{"formula": "1T-TiS₂", "sg": "No. 164", "case": "+2.4% shear strain between [1-100] and [11-20]", "xc": "rVV10", "computed energy band gap [eV]": 0.0, "expt.": "unstrained TiS2 (C6 (CdI2 type), P-3m1): optical gap 0.7 eV (298 K, near-stoichiometric, slightly Ti-rich)"}
{"formula": "Tl₄AgBr₃I₂", "sg": "No. 12", "xc": "r²SCAN", "ΔEf [eV atom⁻¹]": -0.9}